Computed values

According to PET-OMAD-S (machine-learned potential), Ag_Mg in half-Heusler NiMgSb (1 in every 8 substituted) has a substitution energy of 1.26 eV. According to HSE, Bi_Te (site 2 of 2) in orthorhombic Al₂CaTe₄ (space group Cccm) (1 in every 16 substituted) (remark: doubtful: it includes the strain energy of another functional's geometry) has a substitution energy of 2.14 eV. At the HSE level, Ta_Mo (site 2 of 3) in trigonal Mo₃S₅Se (space group P3m1) (1 in every 12 substituted) (remark: doubtful: it includes the strain energy of another functional's geometry) shows a substitution energy of -0.53 eV. At the SevenNet-0 (machine-learned potential) level, N_O (3-fold site) in orthorhombic CuSrO₂ (1 in every 16 substituted) shows a substitution energy of 3.38 eV. According to HSE, Mg_Al (site 1 of 4) in orthorhombic Al₇P₆As (space group Imm2) (1 in every 14 substituted) (remark: doubtful: it includes the strain energy of another functional's geometry) has a substitution energy of 1.68 eV. At the PET-OMAD-S (machine-learned potential) level, C_S in monoclinic CuY₆Se₃S₂ (space group C2/m) (1 in every 8 substituted) shows a substitution energy of 3.44 eV. According to DFT-LDA, Sb substituting for Y in tetragonal YNbO4 (space group I41/a) (1 in 8) (remark: doubtful: it includes the strain energy of another functional's geometry) has a substitution energy of 7.16 eV. At the vdW-DF-cx level, Si_Pb in orthorhombic PbO₂ (space group Pnma) (1 in every 8 substituted) (remark: doubtful: it includes the strain energy of another functional's geometry) shows a substitution energy of -3.86 eV. According to PET-OMat-S (machine-learned potential), Mo_Ti in tetragonal InPt₉Ti₂ (space group P4/mmm) (1 in every 4 substituted) has a substitution energy of 2.77 eV. According to HSE06+D3(BJ), As substituting for S (next to 1 Mo and 2 Re) in NbMo2ReS8 (space group Pmm2) (1 in 16) has a substitution energy of 0.18 eV. According to DFT-LDA, Sn_Si (site 2 of 3) in tetragonal Ir₃RuY₂Si₄ (space group P4̄m2) (1 in every 16 substituted) (remark: doubtful: it includes the strain energy of another functional's geometry) has a substitution energy of 1.83 eV. According to PET-OMat-S (machine-learned potential), Cu_Ag in rhombohedral AgRhF₆ (space group R3̄) (1 in every 4 substituted) has a substitution energy of -0.60 eV.